Simulation summary

At the PBEsol level, the band of the rock of SiH3 bonded to Ge (2 modes per cell) at the reacting site after the step Si2H6(g) → SiH3* + SiH3* (at neighbouring atoms of two dimers in one row (bare Si and bare Ge)) on (2×1) Si(001) with H termination everywhere else (2.4 nm² cell) (remark: not checked against measurements; the product may have lower forms) shows an IR intensity per cell with the field normal to the surface of 0.3 km/mol.